First-principles data

P63mc AlN containing 1.3×10²¹ cm⁻³ of Te_N substitutional defects (2.78% of N sites) (periodic neutral doping, host r2SCAN lattice, single mirror plane at the site, without spin-orbit coupling) was studied in LAK on r²SCAN geometries (remark: not checked against measurements; the valence band edge is ill-defined), where its calculated Te p in-gap level position (minority spin, mean) relative to the valence band maximum equals 0.61 eV, its calculated bottom of the minority-spin Te p level in the gap above the valence band edge equals 0.36 eV, its calculated upper edge of the minority-spin Te p in-gap level relative to the VBM equals 1.08 eV, its filling of the minority-spin Te p level in the gap equals 100 % and its Te weight of the minority-spin Te p gap level equals 40 %.